Task: estimate the PET-OMat-S (machine-learned potential) result for rhombohedral TlAsTe2 [R3m].
Answer: elastic stiffness coefficient c44 16.78 GPa, ν_H 0.304, polycrystalline longitudinal sound velocity 2.683 km/s, v_t (polycrystal) 1.423 km/s and Debye temperature from elastic wave velocities 150.0 K

Task: estimate the GFN1-xTB (tight binding) result for trigonal Sn5Ge3Si4 [P3m1].
Answer: elastic stiffness coefficient c44 16.70 GPa, ν_H 0.333 and empirical Vickers hardness estimate 3.521 GPa

Q: What does MACE-MPA-0 (machine-learned potential) give for hexagonal Ti6ZnAs2 [P-62m]?
A: The elastic stiffness coefficient c44 is 85.52 GPa, the ν_H is 0.330, the polycrystalline longitudinal sound velocity is 6.399 km/s, the v_t (polycrystal) is 3.227 km/s and the Debye temperature from elastic wave velocities is 425.9 K.

Q: What does PET-OMat-S (machine-learned potential) give for tetragonal RuCo2CuAl4 [I4/mmm]?
A: The elastic stiffness coefficient c44 is 122.1 GPa, the ν_H is 0.273, the polycrystalline longitudinal sound velocity is 6.601 km/s, the v_t (polycrystal) is 3.689 km/s and the Debye temperature from elastic wave velocities is 526.9 K.

Task: estimate the HSE result for rhombohedral magnesium orthovanadate [R-3m].
Answer: elastic stiffness coefficient c44 71.16 GPa, ν_H 0.261, polycrystalline longitudinal sound velocity 7.836 km/s, v_t (polycrystal) 4.454 km/s and Debye temperature from elastic wave velocities 663.9 K

Task: estimate the MACE-MPA-0+D3(BJ) (machine-learned potential) result for rhombohedral ScCuOS [R-3m].
Answer: elastic stiffness coefficient c44 69.59 GPa, ν_H 0.305, polycrystalline longitudinal sound velocity 6.443 km/s, v_t (polycrystal) 3.410 km/s and Debye temperature from elastic wave velocities 478.8 K

Task: estimate the SevenNet-l3i5 (machine-learned potential) result for rhombohedral IrRuNi6Ge2Si6 [R3].
Answer: elastic stiffness coefficient c44 36.44 GPa, highest Γ-point phonon frequency of the simulation cell 415.9 cm-1, mixing energy relative to RuNi3GeSi3 and IrNi3GeSi3 in the R3 structure -0.760 meV per atom, ν_H 0.400, polycrystalline longitudinal sound velocity 4.978 km/s and v_t (polycrystal) 2.032 km/s

Q: What does PET-OMat-S (machine-learned potential) give for tetragonal HfNi2Cu [I4/mmm]?
A: The elastic stiffness coefficient c44 is 91.36 GPa, the ν_H is 0.326, the polycrystalline longitudinal sound velocity is 4.721 km/s, the v_t (polycrystal) is 2.399 km/s and the Debye temperature from elastic wave velocities is 337.9 K.

Task: estimate the SevenNet-l3i5 (machine-learned potential) result for tetragonal Fe3Co3Pt2Ni2 [P4mm].
Answer: elastic stiffness coefficient c44 118.3 GPa, ν_H 0.321, polycrystalline longitudinal sound velocity 4.579 km/s, v_t (polycrystal) 2.353 km/s and Debye temperature from elastic wave velocities 340.1 K

Task: estimate the SevenNet-l3i5 (machine-learned potential) result for tetragonal CrRh4 [I4/m].
Answer: elastic stiffness coefficient c44 158.8 GPa, ν_H 0.354, polycrystalline longitudinal sound velocity 5.926 km/s, v_t (polycrystal) 2.819 km/s and Debye temperature from elastic wave velocities 392.7 K

Task: estimate the SevenNet-0 (machine-learned potential) result for tetragonal Ta2NbGe2 [P4/mbm].
Answer: elastic stiffness coefficient c44 40.27 GPa, ν_H 0.402, polycrystalline longitudinal sound velocity 4.193 km/s, v_t (polycrystal) 1.697 km/s and Debye temperature from elastic wave velocities 222.1 K

Task: estimate the PET-OMat-S (machine-learned potential) result for rhombohedral Co2Sb3 [R-3c].
Answer: elastic stiffness coefficient c44 61.91 GPa, ν_H 0.306, polycrystalline longitudinal sound velocity 4.320 km/s, v_t (polycrystal) 2.283 km/s and Debye temperature from elastic wave velocities 282.4 K

Q: What does MACE-MPA-0 (machine-learned potential) give for tetragonal Ta2WAl [P4/mmm]?
A: The elastic stiffness coefficient c44 is 79.57 GPa, the ν_H is 0.333, the polycrystalline longitudinal sound velocity is 4.683 km/s, the v_t (polycrystal) is 2.341 km/s and the Debye temperature from elastic wave velocities is 306.2 K.

Task: estimate the MACE-MPA-0 (machine-learned potential) result for PbBi2O6 [P-31m].
Answer: elastic stiffness coefficient c44 28.98 GPa, ν_H 0.299, polycrystalline longitudinal sound velocity 3.678 km/s, v_t (polycrystal) 1.968 km/s and Debye temperature from elastic wave velocities 255.8 K

Task: estimate the MACE-MPA-0 (machine-learned potential) result for hexagonal Ca3As2P [P-62m].
Answer: elastic stiffness coefficient c44 28.67 GPa, ν_H 0.244, polycrystalline longitudinal sound velocity 5.281 km/s, v_t (polycrystal) 3.073 km/s and Debye temperature from elastic wave velocities 344.1 K

Q: What does SevenNet-l3i5 (machine-learned potential) give for SrMgPdAg [R3m]?
A: The elastic stiffness coefficient c44 is 12.16 GPa, the ν_H is 0.296, the polycrystalline longitudinal sound velocity is 3.243 km/s, the v_t (polycrystal) is 1.745 km/s and the Debye temperature from elastic wave velocities is 197.6 K.